DFT results

We ran r2SCAN+rVV10 on a neutral Ga antisite on the As site (GaAs) (site 3 of 4) in monoclinic Ga3B5N4As4 (Cm) (periodic cell with 32 atoms) and found that its average DOS within approximately ±0.4 eV of the Fermi level is 0.087 states/eV per atom.
When the (10-10) surface of Co3Zn (R-3m) (5.8 Å film) is calculated with HSEsol, the average DOS within approximately ±0.2 eV of the Fermi level is 0.252 states/eV per atom, the spin polarization around the Fermi energy is 11.46 % and the largest single-site spin moment (m_max) is 2.227 μB.
When the neutral Te self-interstitial (Te(i)) in monoclinic CuHgInTe3 (Cm) (36-atom supercell, referenced to the pure elements) is calculated with HSE (remark: doubtful: it includes the strain energy of another functional's geometry), the formation enthalpy is 1.95 eV.
We ran PBEsol+D3(BJ) on the (11-20) face of rhombohedral SrCaNI (R-3m) (film thickness 7.7 Å) (remark: doubtful: it includes the strain energy of another functional's geometry) and found that its surface formation energy is 0.96 J m-2.
When Cd substituting for Zn in SrPtZn (Pnma) (25% Cd) is calculated with r²SCAN, the lattice parameter a is 7.461 Å, the unit cell dimension b is 4.490 Å, the c-axis length is 8.028 Å, the average distance from the dopant site to its 4 nearest neighbors is 2.817 Å and the relative change in mean atomic volume is 3.045 %.
We ran AM05 on a neutral Pt antisite on the Si site (PtSi) in tetragonal PtGaSi (P4/nmm) (periodic cell with 24 atoms) and found that its average DOS within approximately ±0.4 eV of the Fermi level is 0.373 states/eV per atom.
When rhombohedral Zn7S4Se3 (R3m) is calculated with r2SCAN+D3(BJ), the calculated widest gap in the density of states around E_F is 2.079 eV and the calculated energy separation between the highest filled and lowest empty states is 2.079 eV.
When HfZrNb2Se6Te2 (Pm) is calculated with r2SCAN+rVV10, the heat of formation is -1.09 eV atom⁻¹.
When a neutral missing Mo atom (VMo) (next to 6 Nb and 2 Ti) in orthorhombic TiNb5Mo6 (Immm) (periodic cell with 24 atoms) is calculated with HSE, the average DOS within approximately ±0.4 eV of the Fermi level is 0.782 states/eV per atom.
When the (100) face of tetragonal CaCo2Sb2 (I4/mmm) (film thickness 8.5 Å) is calculated with optPBE-vdW, the net spin moment is 0.45 μB/atom.
We ran LDA on cubic Co11Pb4Si (Pm-3m) and found that its largest single-site spin moment (m_max) is 1.389 μB, its magnetocrystalline anisotropy energy (positive for an easy axis) is 0.000 meV/atom, its magneto-crystalline anisotropy energy (MAE) per volume (positive values favour an easy axis) is 0.000 MJ/m³ and its local orbital moment on the most magnetic species is 0.089 μB.
We ran HSE on triclinic Co3RhAs4P4 (P1) and found that its strong-absorption onset (α = 10 μm⁻¹) is 1.545 eV, its optical reflectance for 589 nm light is 44.41 %, its n at 589 nm is 4.676, its optical extinction coefficient at a wavelength of 589 nm is 1.194, its n at 193 nm is 1.885 and its optical extinction coefficient at a wavelength of 193 nm is 2.645.